First-principles data

Q: What does PET-OMAD-S (machine-learned potential) give for Au2ScHgSi2 in P-6m2, #187 (+4.5% biaxial strain in the (0001) plane)?
A: The V/N is 18 A^3/atom.

Q: What does PBEsol+D3(BJ) give for Cs6OTeS in P3m1, #156?
A: The V/N is 36 A^3/atom.

Q: What does DFT (PBEsol) give for ZrScP2 in C2/m, #12?
A: The V/N is 18 A^3/atom.

Q: What does SCAN give for Ru2GaAl in Fm-3m?
A: The V/N is 13 A^3/atom.